Compound & Space group & System & Functional & Remark & Result \\
\hline
Li$_2$PtCd & F$\bar{4}$3m & - & DFT (PBEsol) & without LO-TO splitting & highest Γ-point phonon frequency 373 cm-1 \\
YSc$_6$N$_7$ & C2/m & -1% biaxial strain in the (010) plane & TPSS & - & volume 12 A^3/atom \\
ordered Sn$_{0.875}$Si$_{0.125}$ & P3m1 & - & DFT (PBEsol) & - & volume 33 A^3/atom \\
Rb$_2$Y$_2$S$_3$O & Pm & - & DFT (PBE) & doubtful: it includes the strain energy of another functional's geometry & formation energy per atom -2.0 eV/atom \\
NaAg$_2$SbS$_4$ & I$\bar{4}$2m & at 2 GPa & DFT (PBE) & - & volume 25 A^3/atom \\
CoPdNi$_2$Si$_8$ & Cm & +1.6% biaxial strain in the (010) plane & DFT (PBEsol) & - & electronic density of states near the Fermi level (within about 0.4 eV) 0.240 states/eV per atom; strain energy per atom 5.408 meV/atom; avg. in-plane stress (+ = tension) 4.060 GPa \\
ScSbSeTe2 & - & sheet & DFT (PBE) & without LO-TO splitting & highest Γ-point phonon frequency 238 cm-1 \\
Fe$_2$CoPd & P4/mmm & - & PET-OMat-S (machine-learned potential) & - & G$_{VRH}$ 58.60 GPa; Young's modulus E in the Hill approximation 157.7 GPa; elastic constant C$_{11}$ 229.1 GPa; elastic constant C$_{12}$ 110.7 GPa; elastic constant C$_{13}$ 158.5 GPa; elastic constant C$_{33}$ 232.1 GPa \\
anatase-type tin dioxide & - & +2.4% biaxial strain in the (001) plane, other dimensions held & revPBE+D3(BJ) & doubtful & hole conductivity effective mass (directional harmonic mean) 2.993 mₑ \\
beta-tin nitride & - & -1% biaxial strain in the (11-20) plane & DFT-LDA & - & strain energy per atom 2.101 meV/atom; avg. in-plane stress (+ = tension) -2.151 GPa \\
Sn$_3$ZrPtS$_7$ & I4mm & on the lattice of Pb3ZrPtS7 & DFT (PBE) & doubtful & electronic density of states near the Fermi level (within about 0.4 eV) 0.257 states/eV per atom \\
ordered In$_{0.25}$Ga$_{0.75}$Se$_{0.5}$S$_{0.5}$ & P3m1 & at 4 GPa & GW (G0W0 from PBEsol) & - & computed direct gap E$_g$,dir 1.945 eV \\